{"formula": "Rb2CdGeSe4", "sg": "I-4, #82", "case": "on the lattice of K2CdGeSe4", "xc": "DFT-PBEsol", "hole mass (harmonic mean over directions) [m_e]": 0.602, "median energy of the optical transitions [eV]": 4.947}